With PBEsol on r2SCAN geometries, we obtain for an In atom occupying an Mo site in amorphous MoN (site average) (remark: not checked against measurements; a learned potential made the glass; some hops end in hardly any well; only 2 sites gave a value; sites were chosen for an easy hop of the host's atom) an activation energy of the vacancy hop relative to Mo's own (barrier difference less binding) of -2.18 eV.